First-principles data

- reaction Zn(C2H5)(acac)* → Zn(acac)* + C2H5* on Ru(0001), acac: acetylacetonate: optB88-vdW//rev-vdW-DF2 (remark: this method puts whole depositions too far uphill) ΔE of reaction with adsorbates at infinite separation -0.17 eV
- hydroxylated (101) surface of α-cristobalite SiO$_2$, 4.9 OH nm⁻², all single silanols, reaction O-H* + BCl3 → O-BCl2* + HCl (first ligand exchange), cell cross-section 1.63 nm² parallel to the surface: RPBE//r2SCAN+rVV10 (remark: not checked against measurements; other bonds change too) ΔE$_{rxn}$ from the separated reactants to the separated products -0.30 eV, pre-desorption reaction energy, from separated reactants to adsorbed products -0.29 eV, energy required to desorb the gaseous product -0.01 eV
- splitting of an adsorbed H$_2$ molecule into 2 H adatoms on Mo(321): rev-vdW-DF2 (remark: not checked against measurements) ΔE of reaction with adsorbates at infinite separation -1.09 eV
- dissociation of adsorbed CHCHC into adsorbed CHC and adsorbed CH on the Ru/Si-terminated (110) surface of CsCl-type RuSi: r2SCAN+rVV10//rev-vdW-DF2 (remark: not checked against measurements) ΔE of reaction with adsorbates at infinite separation 0.94 eV
- the reaction Al(CH3)F2* → AlF2* + CH3* on Al/Co-terminated CoAl(110): optB88-vdW//rev-vdW-DF2 (remark: this method puts whole depositions too far uphill) ΔE of reaction with adsorbates at infinite separation -0.11 eV
- bond scission in adsorbed SiN(CH$_3$)$_2$ yielding N(CH$_3$)$_2$* + Si* on the Ni/Si termination of NiSi(111): optB88-vdW//rev-vdW-DF2 (remark: not checked against measurements) ΔE of reaction with adsorbates at infinite separation -0.43 eV
- amorphous HfO$_2$ with 6.7 OH/nm², reaction O-H* + MoO2Br2 → O-MoOBr2(OH)*, cell footprint 1.19 nm²: optB88-vdW//r2SCAN+rVV10 (remark: not checked against measurements; one patch of a glass that a learned potential made) energy change of reaction from isolated reactants to adsorbed products -1.45 eV
- reaction Al(CH$_3$)$_3$F* → Al(CH$_3$)$_2$F* + CH$_3$* on Al-terminated γ-TiAl(110): optB88-vdW//rev-vdW-DF2 (remark: this method puts whole depositions too far uphill) ΔE of reaction with adsorbates at infinite separation -0.26 eV
- Si$_{0.5}$Ge$_{0.5}$(100)-2×1 with one H saturating the dangling bond of each dimer atom, etch step (*Ge)Si(OH)3 + H2O(g) → *GeH + Si(OH)4(g) (H2O breaking the last Si-Ge back bond; once the site has reacted with 2 H2O), Si center with bond distances of 1.63, 1.64 and 1.64 Å to O and 2.39 Å to Ge before reaction, 2.39 Å bond cleaved, 1.22 nm² simulation cell: RPBE//r2SCAN+rVV10 (remark: not checked against measurements; may include the relief of strain in an etched pit; one random arrangement of the alloy) ΔE (separated reactants → separated products) -1.37 eV, energy change on forming the adsorbed products from the separated reactants -1.12 eV, E$_{des}$ of the gaseous product -0.25 eV
- Ti(N(CH$_3$)$_2$)Cl$_2$* dissociation to TiCl$_2$* and N(CH$_3$)$_2$* on Al-terminated Al$_3$Ti(110): RPBE//rev-vdW-DF2 (remark: this method puts whole depositions too far uphill) ΔE of reaction with adsorbates at infinite separation 0.08 eV
- the reaction PH2* → PH* + H* on Ni-terminated δ-Ni2Si(100) (axes b < a < c): r2SCAN+rVV10//rev-vdW-DF2 (remark: not checked against measurements) ΔE of reaction with adsorbates at infinite separation 0.14 eV
- reaction Cu(Cp)* + H* → Cu* + CpH* on Cu(111): rev-vdW-DF2 (remark: this method puts whole depositions too far uphill) ΔE of reaction with adsorbates at infinite separation 0.57 eV
- amorphous Si-O-C network in which 9% of the atoms are C and none are H (model stoichiometry Si$_{42}$C$_{10}$O$_{64}$), reaction Si-C + HF → Si-F + H-C of one molecule with one Si-C bond, lowest-lying among such bonds considered: rev-vdW-DF2 on r2SCAN+rVV10 geometries (remark: the same calculation in r2SCAN+rVV10 missed its lab check on reaction energies; the glass is a bond-switching model) E(product) − E(empty glass) − E(free molecule) -2.15 eV
- Si(100)-(2×1), with one H on each dimer atom, reaction Ru(C6H6)(chd) → RuC12H14(H)* (in which its Ru-C bond parts, with what it took from the surface in brackets; Ru(C6H6)(chd) = (benzene)(1,3-cyclohexadiene)ruthenium), 1.18 nm² cell: HSE06-D3(BJ)//r2SCAN+rVV10 (remark: not checked against measurements) energy change of reaction from isolated reactants to adsorbed products -0.62 eV
- dissociation of adsorbed SiCl$_2$I into SiClI* and Cl* on Si-terminated CoSi$_2$(111): optB88-vdW//rev-vdW-DF2 (remark: not checked against measurements) ΔE of reaction with adsorbates at infinite separation 0.10 eV
- dissociation of adsorbed AlClI$_2$ into AlI$_2$* and Cl* on Al-terminated Al$_3$Ta(110): rev-vdW-DF2 (remark: this method puts whole depositions too far uphill) ΔE of reaction with adsorbates at infinite separation 0.41 eV